Calculated properties

Q: What does r2SCAN+rVV10 give for initially bare Al(100), after adsorbing 12.6 S per nm² (1.27 nm² cell) (remark: a rebuilt layer, which a real surface needn't reach; from a provisional projection)?
A: The initial-state average ICOHP of the back bonds to Al left unbroken, for surface Al that gains 2 added S neighbours is -1.88 eV and the post-modification mean ICOHP of surviving Al-Al back bonds at surface Al bonded to 2 added S is -1.75 eV.